r2SCAN+rVV10 run on MoRuAl₄ in Cmmm, #65 finished: mean density of states in a window of roughly ±0.2 eV centred on E_F = 0.882 states/eV per atom
DFT (PBEsol) run on MgMn₄O₆ in P-1, #2, Cr at the Mn position (CrMn) (site 1 of 2), 1-in-12 replacement finished: lattice constant a = 4.975 Å, b-axis length = 5.236 Å, c = 5.563 Å, average nearest-neighbor distance at the 4-coordinate dopant site = 1.966 Å, volume change per atom = -1.765 %
SCAN run on LiC in Immm, #71, P at the C position (PC), 1-in-16 replacement finished: net spin magnetic moment per cell = 0.985 μB, largest local magnetic moment (spin contribution) = 0.135 μB
DFT (PBE) run on ordered Ge₀.₇₅Si₀.₂₅ in P3m1, #156, In at the Si position (InSi), 1-in-9 replacement finished: lattice constant a = 4.026 Å, c = 6.635 Å, average nearest-neighbor distance at the 4-coordinate dopant site = 2.595 Å, volume change per atom = 1.357 %
DFT (r2SCAN) run on ordered Mg₀.₇₅Zn₀.₂₅O in P2/m, #10 finished: lattice constant a = 5.169 Å, b-axis length = 2.986 Å, c = 9.901 Å
DFT (PBE) run on ordered AlP₀.₂As₀.₆Sb₀.₂ in R3m, #160 finished: minimum optical phonon frequency ω_min at the Γ point (imaginary modes negative) = 44.56 cm^-1
DFT (PBEsol) run on Zn6SeTe5 in P3m1 finished: E_f = -0.42 eV atom⁻¹
DFT (PBEsol) run on MoCrB₈ in P-1, #2 finished: lattice constant a = 2.891 Å, b-axis length = 3.985 Å, c = 7.402 Å, volumetric mass density = 4.952 g cm⁻³, mean NN distance = 1.826 Å, average distance from Cr to its 12 nearest neighbors = 2.184 Å
DFT-LDA run on TiSnO₄ in I-4m2, #119, (100) surface plane, 3.8 Å thick film finished: mean NN distance = 1.888 Å, extent of the slab's atomic coordinates along the surface normal = 3.010 Å, shortest nearest-neighbor distance = 1.768 Å
DFT (PBEsol) run on ZnNi₃O₄ in R-3m, #166, Al at the Ni position (AlNi), 1-in-12 replacement finished: substitution energy E_sub = -4.23 eV
DFT-LDA run on perovskite potassium nickel trifluoride in Pm-3m, #221, Tl at the K position (TlK), 1-in-6 replacement finished: net spin magnetic moment per cell = 0.000 μB, largest local magnetic moment (spin contribution) = 1.477 μB
DFT (r2SCAN) run on marcasite iron ditelluride in Pnnm, #58, (001) surface plane, 5.8 Å thick film (remark: doubtful) finished: computed band gap = 0.00 eV; vs measured: bulk FeTe2 (Pnnm): band gap 0.92 eV (thermal gap)
DFT (r2SCAN) run on ordered InAl₀.₅Ga₀.₅O₃ in Cm, #8 (remark: doubtful: it includes the strain energy of another functional's geometry) finished: ΔH_mix relative to InGaO₃ (Cm) and InAlO₃ (Cm) = -7.290 meV atom⁻¹
DFT (PBE) run on antimony, slab cut parallel to the (0001) plane, roughly 15 Å in thickness, outermost Sb sites occupied by Bi finished: vacuum work function = 3.76 eV
DFT (PBE) run on ordered Si₀.₅Ge₀.₅ in P-3m1, #164, Bi at the Ge position (BiGe) (next to 4 Si), 1-in-16 replacement finished: substitution energy E_sub = 1.65 eV
r2SCAN+rVV10 run on TiGe₂O₆ in C2, #5, (001) surface plane, 17.6 Å thick film finished: E_vac − E_VBM = 8.53 eV
BLYP run on ordered PtPdGe₀.₅Si₁.₅ in Pm, #6, Bi at the Si position (BiSi) (site 3 of 3), -1.6% biaxial strain in the (001) plane (indexed on the ordered cell), 16.7% Bi doping finished: mean density of states in a window of roughly ±0.4 eV centred on E_F = 0.364 states/eV per atom
PET-OMat-S (machine-learned potential) run on InGaAlSb₃ in P3m1, #156, neutral Sb vacancy (VSb) (next to 3 Al and 1 Ga), 24-atom supercell, elemental reference states finished: E_f = 2.97 eV
revTPSS run on ordered Ge₀.₂₅Si₀.₇₅O₂ in C2, #5, Al at the Si position (AlSi) (site 1 of 2), 1-in-6 replacement (remark: doubtful: it includes the strain energy of another functional's geometry) finished: substitution energy E_sub = 2.58 eV
MACE-MPA-0 (machine-learned potential) run on ordered In₀.₅Ga₀.₅Te in I222, #23 finished: atomic volume = 31.3 Å³/atom
DFT-LDA run on ordered NiGe₀.₅Si₀.₅ in P2₁/m, #11, (010) surface plane, 8.4 Å thick film finished: vacuum work function = 5.00 eV
DFT-LDA run on periclase (magnesia), (110) surface plane, 18.0 Å thick film finished: surface energy γ = 2.72 J m-2; vs measured: MgO (Fm-3m): mean surface energy 1 J/m² (298 K, in vacuum)
DFT-LDA run on boron phosphide in P6₃/mmc, #194, 2D sheet, 3 monolayers finished: electron affinity χ = 5.31 eV
BLYP run on B1 scandium phosphide, (001) surface plane, 10.6 Å thick film finished: vacuum work function = 4.08 eV
DFT (PBE) run on Sn2Pt2Se3S5, sheet finished: computed band gap = 0.85 eV
DFT (r2SCAN) run on Ta₂NbCN₂ in Amm2, #38, (010) surface plane, 18.5 Å thick film finished: mean density of states in a window of roughly ±0.2 eV centred on E_F = 0.338 states/eV per atom
HSE06@PBE run on α-quartz silicon dioxide, (0001) surface plane, 5.5 Å thick film finished: E_vac − E_VBM = 9.64 eV; vs measured: SiO2 (amorphous): ionisation energy 9.4 eV
HSE06@PBE run on rutile stannic oxide, neutral O vacancy (VO), +2% biaxial strain in the (001) plane, 24-atom supercell finished: computed widest DOS gap near the Fermi level E_F = 1.741 eV, computed energy gap between occupied and unoccupied states = 1.741 eV; vs measured: undoped SnO2 (P42/mnm): band gap 3.5 eV (approximate)
PBEsol+D3 run on LiCuIn2Se4 in I-4, neutral Cu-on-In antisite (site 2 of 2), 32-atom cell, from the pure elements (remark: doubtful: it includes the strain energy of another functional's geometry) finished: E_f = 2.57 eV
DFT (PBEsol) run on NbTa₂VSe₈ in P-1, #2 (remark: not the ground state) finished: E_f = -0.65 eV atom⁻¹
DFT (PBEsol) run on SnSi₂Ge₃ in Cm, #8, Al at the Si position (AlSi) (site 2 of 3), Al doping level: 8.33% finished: lattice constant a = 7.038 Å, b-axis length = 12.17 Å, c = 7.042 Å, average nearest-neighbor distance at the 4-coordinate dopant site = 2.491 Å, volume change per atom = 0.448 %
rSCAN run on anhydrous sodium sulfate-V finished: computed band gap = 5.82 eV